Within r2SCAN meta-GGA, a Cl substitutional on Te (Cl_Te) in IrLa₆Te₂ (space group #157) (1 in 6) is found to have a substitutional energy of 0.53 eV.